DFT results

Co$_{2}$MgSi [Fm$\bar{3}$m, no. 225]; RPA@PBEsol (remark: doubtful: it includes the strain energy of another functional's geometry); enthalpy of formation -0.19 eV atom⁻¹
Sn$_{3}$Si$_{2}$ [R3m, no. 160], +0.8% uniaxial strain parallel to [11$\bar{2}$0]; DFT (PBEsol); E$_{strained}$ − E$_{unstrained}$ 0.474 meV atom⁻¹; uniaxial stress (tension positive) 0.672 GPa
Cd$_{2}$Zn$_{2}$S$_{2}$SeTe [Amm2, no. 38]; DFT-LDA; conduction-band effective mass 0.09 m0
Al$_{3}$Co$_{4}$Si [R3, no. 146]; DFT (PBEsol); C$_{33}$ 339.0 GPa; C$_{44}$ 96.63 GPa; polycrystalline Poisson's ratio ν (Hill average) 0.287; polycrystalline longitudinal sound velocity 7.136 km s⁻¹; polycrystalline transverse sound velocity 3.899 km s⁻¹; Debye temperature (elastic) 575.1 K
CrNaCs$_{2}$F$_{6}$ [Fm$\bar{3}$m, no. 225]; HSE06 hybrid DFT; net magnetic moment μ 0.30 μ_B/atom
FeCsI$_{3}$ [P6$_{3}$/mmc, no. 194], AFM stacking of FM (0001) layers; DFT (PBEsol); maximum spin magnetic moment on a single atom 3.331 Bohr magnetons; E − E$_{FM}$ (reference started ferromagnetic) 65.20 meV per Fe atom
Al$_{2}$Ga$_{2}$NSb$_{3}$ [Cm, no. 8]; PET-OMat-S (machine-learned potential); enthalpy of formation -0.11 eV atom⁻¹
AlAgBaF$_{6}$ [P312, no. 149], at 3 GPa; AM05 (remark: doubtful); orientationally averaged effective hole mass (harmonic average) 6.957 m0